DFT results

DD-PBE0 on HSE06 geometries gives the (Zr_Al–Zr_Al) defect complex in aluminium nitride (charge +1, spin 1/2, about Cs symmetry, nucleus: Al with 4 N at 1.88 to 1.89 Å, 5.33 Å from the atom with the most spin) (remark: the isotropic part lacks core polarization) an isotropic component of the aluminum-27 hyperfine interaction of 11.6 MHz and a ²⁷Al anisotropic hyperfine constant b (A∥ = a + 2b) of 0.61 MHz.
PBEsol on HSE06 geometries gives Ca on Al's site next to Ga on Al's site in alpha-Al2O3 (R-3c) (charge 0, spin 1/2, about C1 symmetry, nucleus: Al with 6 O at 1.85 to 1.97 Å, 1.87 Å from the atom with the most spin) (remark: the isotropic part lacks core polarization) an isotropic component of the aluminum-27 hyperfine interaction of -11.3 MHz and a ²⁷Al anisotropic hyperfine constant b (A∥ = a + 2b) of 0.62 MHz.